Computed values

Compound  Space group  Theory  Remark  Result
BeNH  P4/nmm  r2SCAN + SOC  -  r2SCAN-calculated gap including spin-orbit effects 3.91 eV
Na4Sm3BiSe8  R-3m  r2SCAN+rVV10 shifted to the HSE06 gap  4f levels left out  absorption threshold for vertical transitions at α = 1 μm⁻¹ 2.97 eV; theoretical energy difference ΔE (absorption onset minus band gap) 0.21 eV; absorption threshold for vertical transitions at α = 10 μm⁻¹ 3.40 eV; direct-transition absorption coefficient α(589 nm) 0.00 per μm; η_max of an ideal 0.5 μm thick solar cell (direct transitions only) 4.5 %
CrNi9Sb2  P4/mmm  r2SCAN  -  magnitude of the Cr spin magnetic moment with spin-orbit coupling 2.60 Bohr magnetons; spin contribution to the total magnetic moment with SOC 3.60 μB per formula unit
La3Au8Ga3  C2/m  r2SCAN  -  theoretical Eg^SOC 0.00 eV
Ba6As2ON  P21/c  r2SCAN+rVV10  -  As-site Vzz 3.09 ×10²¹ V/m²; arsenic electric field gradient (EFG) asymmetry parameter 0.70; As quadrupolar coupling constant CQ (absolute value) 23.2 MHz; maximum arsenic nuclear quadrupole resonance (NQR) frequency 12.5 MHz; O-site Vzz 0.35 ×10²¹ V/m²; oxygen electric field gradient (EFG) asymmetry parameter 0.47
Ta2Ni3Ga  P63/mmc  r2SCAN  -  elastic modulus c11 343 GPa; elastic modulus c12 136 GPa; elastic modulus c13 165 GPa; elastic modulus c33 366 GPa; elastic modulus c44 89.4 GPa
KTbGeS4  P21  r2SCAN+rVV10  4f levels left out  pressure coefficient of the band gap dE_g/dP -59.5 meV/GPa; theoretical band gap volume deformation potential 1.67 eV; theoretical V(∂Eg^dir/∂V) 0.28 eV; bulk modulus 28.1 GPa
Au(HF2)F4  C2  r2SCAN+rVV10  -  me* 4.50 m₀
Sr2Sn(OH)8  P21/c  r2SCAN  -  energy above the hull (EAH) 0.0 meV atom⁻¹; cohesive energy 4.24 eV atom⁻¹; volumetric mass density 3.83 g/cm3; formation energy with SOC -1.701 eV atom⁻¹
Rb3RhO3  Cmcm  r2SCAN  -  me* 3.30 m₀
C20H34N6NiO4  P-1  r2SCAN+rVV10  -  saturation magnetisation μ_0M_s 0.045 T
TlGe3TaO9  P-6c2  r2SCAN shifted to the HSE06 gap  -  ordinary index no at 589 nm (E ⊥ c) 1.85; c-axis refractive index at 589 nm 1.86
CsPbCo2Br8  R-3  r2SCAN+U+rVV10  -  intraband plasma frequency 0.59 eV; rms Fermi velocity ⟨v_F²⟩^(1/2) 0.83 ×10⁵ m/s; product of electrical resistivity ρ and carrier mean free path λ 126 ×10⁻¹⁶ Ω m²; ħω_p,min 0.38 eV; Drude plasma energy (maximum over directions) 0.67 eV; ρ × λ (best axis) 101 ×10⁻¹⁶ Ω m²
CuGaRhO4  P4122  r2SCAN+U  -  energy above the hull (EAH) 25 meV atom⁻¹; volumetric mass density 6.75 g/cm3
Ga3Pu(BO3)4  C2  r2SCAN  -  saturation magnetisation μ_0M_s 0.30 T
Nb2B3  Cmcm  r2SCAN  metallic, and in good metals electrons carry most of the heat  κe (Wiedemann–Franz, 300 K) 62 W/m·K; bulk modulus divided by modulus of rigidity 1.31; longitudinal wave speed cL 8.99 km s⁻¹; shear wave velocity 5.54 km s⁻¹; mean sound velocity vm 6.11 km s⁻¹; Debye temp. 842 K; κL,min 2.4 W/m·K
MnCu4Zn7  P-1  r2SCAN  -  ρλ product along the least favorable axis 20.3 ×10⁻¹⁶ Ω m²
RbCr2RhO8  C2/m  r2SCAN  -  E(VB) − E(VB−1) 0.33 eV
TaFePd6  P4/mmm  r2SCAN  -  theoretical E_gap 0.00 eV
CsLaCu2P2  P-3m1  HSE06  -  theoretical E_gap 0.00 eV
C16H20Mo6N6NiO22  P-1  r2SCAN+rVV10  -  number of 3d electrons per nickel atom in filled states 8.2; mean energy of the filled nickel 3d states measured from the valence band edge -1.27 eV; number of 4d electrons per molybdenum atom in filled states 3.4; mean energy of the filled molybdenum 4d states measured from the valence band edge -4.68 eV; number of 2p electrons per carbon atom in filled states 2.7; mean energy of the filled carbon 2p states measured from the valence band edge -5.06 eV
C24H16N2  P-1  r2SCAN+rVV10  -  me* 1.60 m₀
C12H16N2O6S2  P21/c  r2SCAN+rVV10  -  E(VB) − E(VB−1) 0.02 eV
HfZrCoRh  F-43m  r2SCAN  -  PDOS(EF) of hafnium 5d orbitals per eV per atom of Hf 0.72; PDOS(EF) of zirconium 4d orbitals per eV per atom of Zr 0.76; PDOS(EF) of cobalt 3d orbitals per eV per atom of Co 0.27; PDOS(EF) of rhodium 4d orbitals per eV per atom of Rh 0.47
ZrNb4Mo  C2/m  r2SCAN  -  shortest Nb–Mo distance 2.78 angstrom; shortest Nb–Nb bond length 2.80 angstrom; shortest Zr–Mo distance 2.80 angstrom
BaRuIn3  Pm-3m  r2SCAN  -  saturation magnetisation μ_0M_s 0.044 T; spin polarisation P(EF) -20 %
Y5Cu4Zn  P4/mmm  r2SCAN  -  Zn-site Vzz -0.67 ×10²¹ V/m²; zinc electric field gradient (EFG) asymmetry parameter 0.00; Zn quadrupolar coupling constant CQ (absolute value) 1.97 MHz; maximum zinc nuclear quadrupole resonance (NQR) frequency 0.592 MHz
CaCu2O4  I41/amd  r2SCAN  -  Ca-site Vzz -6.06 ×10²¹ V/m²; calcium electric field gradient (EFG) asymmetry parameter 0.00; Ca quadrupolar coupling constant CQ (absolute value) 5.98 MHz; maximum calcium nuclear quadrupole resonance (NQR) frequency 1.28 MHz; Cu-site Vzz -14.7 ×10²¹ V/m²; copper electric field gradient (EFG) asymmetry parameter 0.20
AgGa4Bi  C2/m  r2SCAN  -  ρλ product along the least favorable axis 26.3 ×10⁻¹⁶ Ω m²
Ca2Zn2GeSi  P-6m2  r2SCAN  -  shortest Zn–Ge distance 2.44 angstrom; shortest Zn–Si distance 2.44 angstrom; shortest Ca–Zn distance 3.19 angstrom
BaZnOS  Pca21  r2SCAN shifted to the HSE06 gap  -  static index of refraction (electronic only) 2.09; ion-clamped dielectric constant 4.38; n(589 nm) 2.17; long-wavelength Δn 0.050; birefringence at 589 nm 0.066; Abbe number 17
CoMnB2O5  P-1  r2SCAN+U  -  shortest B–O distance 1.35 angstrom; shortest Co–O distance 2.05 angstrom; shortest Mn–O distance 2.06 angstrom